Q: What does r2SCAN+rVV10 give for amorphous (B<sub>2</sub>O<sub>3</sub>)<sub>0.237</sub>(SiO<sub>2</sub>)<sub>0.473</sub>(Na<sub>2</sub>O)<sub>0.191</sub>(P<sub>2</sub>O<sub>5</sub>)<sub>0.099</sub> (remark: a learned potential made the glass)?
A: The density is 2.209 g/cc, the Young's modulus of elasticity is 38.169 GPa, the avg. CN of cations is 4.052, the bond length (mean) is 1.811 Å and the energy of formation from the elements is -2.628 eV atom⁻¹.

Task: estimate the r2SCAN result for amorphous (Y<sub>2</sub>O<sub>3</sub>)<sub>0.504</sub>(ZrO<sub>2</sub>)<sub>0.374</sub>(La<sub>2</sub>O<sub>3</sub>)<sub>0.122</sub> (remark: a learned potential made the glass).
Answer: ε<sub>s</sub> 19.688

Task: estimate the r2SCAN+rVV10 result for amorphous Ge<sub>23</sub>Sb<sub>23</sub>Te<sub>54</sub> (remark: a learned potential made the glass; this method failed its lab check; its conductivities tend to be low).
Answer: thermal conductivity at 100 K from Allen-Feldman theory 0.157 W m-1 K-1, thermal conductivity at 150 K from Allen-Feldman theory 0.164 W m-1 K-1, thermal conductivity at 200 K from Allen-Feldman theory 0.166 W m-1 K-1, thermal conductivity at 250 K from Allen-Feldman theory 0.167 W m-1 K-1, thermal conductivity at 400 K from Allen-Feldman theory 0.169 W m-1 K-1 and thermal conductivity at 500 K from Allen-Feldman theory 0.169 W m-1 K-1

Q: What does r2SCAN+rVV10 give for amorphous (GeO<sub>2</sub>)<sub>0.73</sub>(SiO<sub>2</sub>)<sub>0.11</sub>(ZnO)<sub>0.1</sub>(TiO<sub>2</sub>)<sub>0.06</sub> (remark: a learned potential made the glass)?
A: The electronic contribution to the dielectric constant is 2.84 and the ε(0) is 6.98.